compound; system; theory; remark; barrier height from the separately adsorbed reactants [eV]
the reaction Rh(acac)3* + H* → Rh(acac)2* + Hacac* on Rh(111); Hacac: acetylacetone (enol), acac: acetylacetonate; optB88-vdW//rev-vdW-DF2; "the same calculation in rev-vdW-DF2 missed its lab check; only an estimate, as no saddle converged"; 1.56
the reaction MoCl4* + AlH2* → AlH2Cl* + MoCl3* on Mo(110); -; RPBE//rev-vdW-DF2; only an estimate, as no saddle converged; 1.03
surface reaction RuCl₄(ads) + B(ads) → RuCl₃(ads) + BCl(ads) on Ru(0001); -; r2SCAN+rVV10//rev-vdW-DF2; "the same calculation in rev-vdW-DF2 missed its lab check; the saddle is only one stage's, and another may be higher; DFT didn't follow the whole path"; 0.70
Langmuir–Hinshelwood step TiF₂* + H* → TiF* + HF* on the Al-terminated (110) face of γ-TiAl; -; rev-vdW-DF2; "this method missed its lab check; the saddle is only one stage's, and another may be higher; DFT didn't follow the whole path"; 2.76
reaction Mo(N(CH3)2)4* + H* → Mo(N(CH3)2)3* + HN(CH3)2* on Si-terminated Mo3Si(110); -; RPBE//rev-vdW-DF2; "an adsorbed state has a lower form, perhaps behind a barrier; the program warned about an electronic state; only an estimate, as no saddle converged"; 1.56
reaction Ir(Cp)* + H* → Ir* + CpH* on Ir(211); -; rev-vdW-DF2; "this method missed its lab check; the saddle is mainly another motion than the bond's breaking"; 1.52
the reaction Cu(acac)2* + O* → Cu(acac)* + CH3C(O)2CHC(CH3)O* on Cu(111); acac: acetylacetonate; rev-vdW-DF2; "this method missed its lab check; the saddle is only one stage's, and another may be higher; DFT didn't follow the whole path"; 0.78
H₂* + F* → HF* + H* on W(110); -; optB88-vdW//rev-vdW-DF2; the same calculation in rev-vdW-DF2 missed its lab check; 0.86
surface reaction Al(CH₃)₂Cl(ads) + TiF₄(ads) → Al(CH₃)₂ClF(ads) + TiF₃(ads) on Al-terminated Al₃Ti(110); -; r2SCAN+rVV10//rev-vdW-DF2; "the same calculation in rev-vdW-DF2 missed its lab check; an adsorbate has partly split; only an estimate, as no saddle converged"; 1.02
reaction Ti(CH3CH(CH3)O)2(NH)* + H* → Ti(CH3CH(CH3)O)(NH)* + CH3CH(CH3)OH* on N/Ti-terminated TiN(100); -; rev-vdW-DF2; "this method missed its lab check; the saddle is only one stage's, and another may be higher; DFT didn't follow the whole path"; 1.50
reaction MoCl* + H* → Mo* + HCl* on Si-terminated hexagonal MoSi2(10-11); -; optB88-vdW//rev-vdW-DF2; "the same calculation in rev-vdW-DF2 missed its lab check; the saddle is mainly another motion than the bond's breaking"; 2.39
surface reaction CoCl₂(ads) + B(ads) → CoCl(ads) + BCl(ads) on Co(0001); -; r2SCAN+rVV10//rev-vdW-DF2; "the same calculation in rev-vdW-DF2 missed its lab check; the saddle is only one stage's, and another may be higher; a lower path, on which other bonds change too, may exist; DFT didn't follow the whole path"; 0.34